When the (11-20) surface of KSmS2 [R-3m] (4.1 Å film) is calculated with v2-sregTM, the ionisation energy is 4.78 eV. When the (100) surface of InAl4P2As3 [Imm2] (4.0 Å film) is calculated with DFT-PBEsol, the ionisation energy is 5.24 eV.